Simulation summary

At the HSE06 on r2SCAN geometries level, a Ga atom (bonded to 4 O; 3.54 Å from the defect) at an O vacancy (charge +2; the missing O was bonded to 2 In and 1 Ga; nearest metals Ga at 2.3 Å, In at 2.5 Å, In at 2.5 Å, Ga at 2.6 Å and In at 2.9 Å) in amorphous indium gallium oxide with an atomic In:Ga ratio of 3:1 (remark: such values missed their lab check; a learned potential made the glass) shows a gallium-71 quadrupolar coupling C_Q of 12.5 MHz.
According to RPBE//rev-vdW-DF2, the NH(a) → H(a) + N(a) dissociation step on the Al-terminated Ni$_2$Al$_3$(10-11) facet has a forward barrier E$_a$,fwd, referenced to the adsorbed reactant of 1.43 eV.
According to r2SCAN + Landauer transport, W substituted on the Al site at the Al$_3$Sc (L1₂) Σ3 (112)[1-10] symmetric tilt boundary (0.61 solute atoms per nm²) (remark: this method missed its lab check on pure metals' clean boundaries; may not be converged) has a segregation-induced change in GB specific resistance of -0.050 fΩ m², a resistance-area product of 1.73 fΩ m², an average probability of electron reflection of 49.3 % and a conductance per area from the Landauer formula of 0.2849 ×10¹⁵ S/m².
At the r2SCAN+rVV10 level, rock salt AlN with Ca on 16.7% of the cation sites and Ge on 16.7% of the cation sites (stress-free, one quasi-random Al32Ca8Ge8N48 cell) (remark: this method missed its lab check) shows a ΔE relative to wurtzite of 427.6 meV per formula unit.
At the HSE06 on r2SCAN geometries level, a Zn atom (bonded to 4 O and 1 H; to 5 O without the defect; 2.11 Å from the defect) at an O vacancy holding one H (charge +1; as H on metal; the missing O was bonded to 2 Ga and 1 Zn; nearest metals Ga at 1.6 Å, Zn at 2.3 Å, Ga at 2.8 Å, Ga at 2.8 Å and Ga at 3.2 Å) in amorphous gallium zinc oxide with an atomic Ga:Zn ratio of 5:1 (remark: such values missed their lab check; a learned potential made the glass) shows a ⁶⁷Zn C_Q of -16.6 MHz.
At the rev-vdW-DF2 level, the band of the symmetric Si-C stretch of CH3 bonded to Si (one mode per cell) at the reacting site after the step SiMe3(NMe2) → SiMe3* + NMe2* on Mo(110) with a (2×1) half-layer of O in threefold hollows (1.1 nm² cell) (remark: such values missed their lab check in r2SCAN+rVV10; the product may have lower forms) shows a band position (harmonic approximation) of 606 1/cm.
At the DFT (PBEsol) level, the band of the skeletal bend at N bonded to two C, Ir and Ti (mixed with the skeletal bend at Ti bonded to three Ir and three N; the lower in wavenumber of 2 such; 2 modes per cell) at the reacting site after the step Ti(NMe2)4 → Ti(NMe2)3* + NMe2* on clean Ir(111) (1.0 nm² cell) (remark: such values missed their lab check in r2SCAN+rVV10; the product may have lower forms) shows an intensity-weighted mean harmonic frequency of 463 1/cm.
According to hybrid DFT (HSE06), a substitutional Ce impurity at the Si site in zircon-type O$_4$SiZr has a nearest-neighbour distance d$_{NN}$ of Ce (neighbour: O), charge -2 of 2.12 Å, an off-centre displacement of the Ce atom at charge -2 of 0.86 Å, a nearest-neighbour distance d$_{NN}$ of Ce (neighbour: O), charge -3 of 2.13 Å and an off-centre displacement of the Ce atom at charge -3 of 1.01 Å.
According to DD-PBE0 on HSE06 geometries, a substitutional Ti impurity at the Hf site next to a substitutional Y impurity at the Zr site in ordered Hf$_{0.5}$Zr$_{0.5}$O$_2$ (Pc, No. 7) (polar orthorhombic phase, Hf and Zr in alternate (001) planes, charge 0, spin 1/2, about C1 symmetry, nucleus: Ti with 7 O at 1.93 to 2.29 Å, part of the defect, 2.03 Å from the atom with the most spin) (remark: transition-metal guests' couplings missed their lab check; a lower, rearranged state exists; much of the isotropic part may be the PAW potential's error; the orbital term is left out, and may be large) has an isotropic HFCC of titanium-47 of 3.78 MHz.
According to DFT (r2SCAN), the F-decorated Σ3(111)/[1-10] coherent twin GB in fcc-Al (1.21 solute atoms per nm²) (remark: this method missed its lab check; the solute's site lies off the boundary plane) has a lowest segregation energy E$_{seg}$,min with respect to the most stable solute site in bulk Al (negative if bound) of -0.03 eV.
At the r2SCAN+rVV10 level, the etch step *GaCl2 + HCl(g) → *GaCl2-Cl + H (on 1 O), where Cl is shared with Ga (HCl splitting its H-Cl bond; once the site has reacted with 2 HCl) on β-Ga$_2$O$_3$(010) (clean surface) (1.37 nm² cell) (remark: other bonds change too; the surface is metastable, as it has a lower form) shows a zero-point energy correction to the reaction energy relative to the separated reactants of 0.14 eV.
According to rev-vdW-DF2, Al(hfac)(CH3)2 adsorbed on Al/Cu-terminated η2-CuAl(001) (axes b < c < a) (hfac: hexafluoroacetylacetonate) has a longest C-F bond length in the adsorbate of 1.37 Å.
According to finite-field PBEsol, those unreacted O-H bonds that were held in place (5 per cell) around the step O-H* + Ru(EtCp)(dmpd) → O-Ru(EtCp)* + Hdmpd (dmpd = 2,4-dimethylpentadienyl) on α-cristobalite SiO$_2$(101) surface with 4.9 single silanol groups per nm² (1.6 nm² cell) (remark: not checked against measurements; the product may have lower forms; each bond is taken as a local mode) has a total IR int. of their str. modes (after step, out-of-plane E-field) of 22 km/mol.
At the r2SCAN+rVV10//rev-vdW-DF2 level, HCOOH(ads) → HCOO(ads) + H(ads) on Ru(10-15) with 1.2 nm⁻² of preadsorbed 2,4-dimethylpentadienyl (1.69 nm² cell, dmpd: 2,4-dimethylpentadienyl) (remark: the same calculation in rev-vdW-DF2 missed its lab check on clean surfaces' barriers; the clean surface's cell may differ in width) shows a transition-state energy relative to that on the clean surface, both referenced to the gas phase of -0.04 eV.
According to HSE06 on r2SCAN geometries, an O atom (bonded to 1 In, 1 Ga and 1 Zn; to 1 In, 1 Ga and 2 Zn without the defect; 3.34 Å from the defect) at an O vacancy with one H 2.2 Å away (charge -1; as H on metal; the missing O was bonded to 1 In, 1 Ga and 2 Zn; the metals nearest to the vacant site are Ga at 1.7 Å, Zn at 1.8 Å, Zn at 2.3 Å, In at 2.4 Å and Zn at 2.9 Å) in amorphous InGaZnO4 (cooled at 3 K/ps) (remark: such values missed their lab check; a learned potential made the glass; metals trap two of the electrons, and in HSE06 such forms are almost never as stable as charge +1) has a ¹⁷O NMR quadrupolar coupling parameter C_Q of 4.67 MHz.
According to RPBE on rescaled r2SCAN geometries, cleavage through a sheet of interstitial O in the (100) plane of Cu (Fm-3m) (3.92 O per nm² or 1 per 4 primitive cells of the plane, neutral cell, cut between atomic planes 1.79 Å apart) (remark: not checked against measurements) has a change in relaxed work of separation per O atom (bulk-to-surface segregation energy, negative if embrittling) of -2.14 eV, a relative shift of the relaxed separation work from the pure-crystal value of -51.0 % and a relaxed work of separation W$_{sep}$ (both surfaces combined) of 1.22 J/m2.
According to r2SCAN with HSE06 band edges, Au on Al's site in YAG (Y3Al5O12) (Ia-3d) (on the 24d site with 4 O neighbours at a mean 1.77 Å) (remark: spin-orbit coupling matters here, and is left out; less sure for a partly filled d or f shell; the carriers may be the host's own; a charge may not be stable; the host's gap may be too narrow) has a (+1/+2) thermodynamic transition level above the valence band edge of 0.68 eV and a (+1/+2) thermodynamic transition level below the conduction band edge of 5.57 eV.
At the hybrid DFT (HSE06) level, Sc on Ga's site next to interstitial Be in wurtzite GaN (P63mc) (in its lowest form at each charge) (remark: not checked against measurements) shows a ΔE^f (q = +2, E$_F$ = E$_v$, hydrostatic, ΔV/V$_0$ = -1.5%) of 228 meV, a ΔE^f (q = +2, E$_F$ = E$_v$, hydrostatic, ΔV/V$_0$ = +1.5%) of -222 meV, a ΔE$_{form}$ (-2% biaxial strain, (001) plane, q = +2, E$_F$ at VBM) of 553 meV, a ΔE$_{form}$ (+2% biaxial strain, (001) plane, q = +2, E$_F$ at VBM) of -274 meV, a formation enthalpy change of the defect in charge state +2 with uniaxial loading along [100] to -1% strain, preferred orientation, Fermi energy at the valence-band edge of 147 meV and a formation enthalpy change of the defect in charge state +2 with uniaxial loading along [100] to +1% strain, preferred orientation, Fermi energy at the valence-band edge of -31 meV.
According to ωB97M-V/SMD//B3LYP-D4, the aqueous cleavage of the Si-Sb bond of Si(OH)3-SbH2 (a cluster model of antimony-doped silicon) by HF2⁻ (3 further explicit waters, etchant at 1 mol/L, associative path) (remark: this method missed its lab check; in ωB97M-V/SMD it lies below a neighboring minimum, so is no barrier from that side) has a Gibbs free energy of TS2 (Si–Sb bond cleavage) relative to the separated reactants at 25 °C of 24.2 kJ/mol.
At the hybrid DFT (HSE06) level, a substitutional Si impurity at the Hf site next to a substitutional Y impurity at the Hf site in HfO$_2$ (hafnium oxide) (Pca2$_1$, No. 29) (charge 0, spin 1/2, about C1 symmetry, nucleus: Hf with 7 O at 2.03 to 2.37 Å, 2.05 Å from the atom with the most spin) (remark: a lower, rearranged state exists; the electron may be partly the host's own; the isotropic part lacks core polarization) shows a principal component of A(¹⁷⁷Hf) with the smallest absolute value of -14.5 MHz, an intermediate-magnitude principal value of the ¹⁷⁷Hf hyperfine tensor of -15.4 MHz and a largest-magnitude principal value of the ¹⁷⁷Hf hyperfine tensor of -16.5 MHz.
According to HSE06 on r2SCAN geometries, an O atom (bonded to 2 In and 2 Ga at 1.99 to 2.48 Å) in amorphous In-Ga oxide (In:Ga = 2:1) (defect-free, quenched sample 8) (remark: such values missed their lab check; a learned potential made the glass) has a ¹⁷O NMR quadrupolar coupling parameter C_Q of 2.41 MHz.
At the LC-ωPBE-D3(BJ)/SMD//B3LYP-D4 level, Si-N bond breaking in silicon nitride (modeled by the cluster Si(NHSiH$_3$)(NH$_2$)$_2$-NH$_2$) by an aqueous etchant of HF plus HCl (3 further explicit waters, etchant at 1 mol/L, its parts already together, associative path) (remark: this method missed its lab check; in ωB97M-V/SMD it lies below a neighboring minimum, so is no barrier from that side) shows a free energy of the second transition state (2 hydrogen transfers) with respect to the isolated reactants at 25 °C of -62.4 kJ/mol.
At the harmonic transition-state theory on RPBE//rev-vdW-DF2 level, SiH$_4$(ads) → SiH$_3$(ads) + H(ads) on Si-terminated NbSi$_2$(10-12), CH$_3$O-precovered at 7.8 nm⁻² (1.53 nm² cell) (remark: the surface itself rearranges; an adsorbed state may be short-lived; it may split as it lands; the layer rearranges into a higher form than its reference, and a lower one may exist; no saddle was found on the path) shows a log10 k$_{fwd}$ (s⁻¹) at 200 °C of -3.1, a log10 k$_{fwd}$ (s⁻¹) at 300 °C of -0.9 and a log10 k$_{fwd}$ (s⁻¹) at 400 °C of 0.7.
At the HISS level, a Ti vacancy in rutile (O$_2$Ti) (net spin 0 μB at charge -2 and 1 μB at charge -3, in a metastable form at charge -3) (remark: one charge is never the lowest (negative U); depends on the cell's size; this method missed its lab check) shows a (-3/-2) thermodynamic transition level above the valence band edge of 3.34 eV and a (-3/-2) thermodynamic transition level below the conduction band edge of 0.81 eV.
According to LAK on r2SCAN geometries, ZnTe (space group F-43m) doped with Al to 1.1×10²¹ cm⁻³ (6.25% substitution of Zn) (periodic array of neutral dopants, at the undoped r2SCAN+rVV10 lattice, no spin-orbit coupling) (remark: not checked against measurements) has a doped-to-undoped band velocity ratio at the Fermi surface, corrected for supercell band folding of 0.99, a Bloch spectral weight of the unfolded band at the Fermi level E$_F$ of 88 %, a site-projected band weight on Al (Fermi surface) of 9.5 % and a percentage contribution of the replaced atom to the undoped band at the Fermi level of 3.4 %.
According to DFT (PBEsol), Mo$_2$C (molybdenum carbide) (Pbcn, No. 60) (ζ-Fe2N-type structure, axes a < c < b, in shear on (010) along [001], other stresses relaxed) has a shear stress (true) at 1.4% applied shear strain of 2.18 GPa, a shear stress (true) at 3.5% applied shear strain of 5.42 GPa, a shear stress (true) at 7% applied shear strain of 10.5 GPa, a shear stress (true) at 10.5% applied shear strain of 14.7 GPa, a shear stress (true) at 14% applied shear strain of 17.6 GPa and a shear stress (true) at 17.5% applied shear strain of 19.6 GPa.
According to PBEsol on r2SCAN geometries, vacancy-mediated migration of W in Ag (Fm-3m, No. 225) (on Ag's site, paired with a vacancy of Ag) has a magnetic moment of W in the lowest-energy state of 0.6 μB.
According to DFT (r2SCAN), an O atom (bonded to 3 In and 1 Zn; 2.79 Å from the defect) at an O vacancy holding two H (charge 0; as two H on metals; the missing O was bonded to 4 In; nearest metals In at 2.1 Å, In at 2.2 Å, In at 2.5 Å, In at 2.5 Å and Ga at 3.6 Å) in amorphous In-Ga-Zn-O (In:Ga:Zn = 3:1:2) (remark: not checked against measurements; a learned potential made the glass; with the core hole its sign may differ) has an O 1s binding energy shift in the initial-state approximation, relative to the O mean in the pristine film of -0.20 eV and an initial-state O 1s core-level binding energy shift relative to the same atom in the defect-free structure of 0.00 eV.
At the binary-encounter-Bethe (BEB) theory on Hartree-Fock orbitals with an ωB97M-V threshold level, gaseous BH2(OtBu) (name: (tert-butoxy)borane) (remark: this method missed its lab check) shows a total electron ionization (EI) cross-section maximum of 14.0 Å².
At the optB88-vdW//rev-vdW-DF2 level, the reaction SiHCl$_3$* → SiHCl$_2$* + Cl* on Ru/Si-terminated CsCl-type RuSi(110) with 2.1 trimethylenemethane (tmm) per nm² preadsorbed (0.97 nm² cell, tmm: trimethylenemethane) (remark: the same calculation in rev-vdW-DF2 missed its lab check on clean surfaces' barriers; it may split as it lands) shows a forward barrier E$_a$,fwd, referenced to the adsorbed reactant of 0.70 eV.
At the r2SCAN+rVV10//rev-vdW-DF2 level, the Si$_3$H$_8$* → SiH$_3$SiH$_2$SiH$_2$* + H* step on Ni-terminated δ-Ni$_2$Si(100), indexed with b < a < c, at an Si precoverage of 13.4 nm⁻² (1.05 nm² cell) (remark: not checked against measurements; the surface itself rearranges) shows an energy of reaction with all species adsorbed separately of -1.89 eV.
At the DFT (PBEsol) level, In_1 on Pt(100) (remark: the same calculation in r2SCAN+rVV10 missed its lab check on metal adatoms) shows an adatom binding energy relative to the free atom (negative = bound) of -4.730 eV.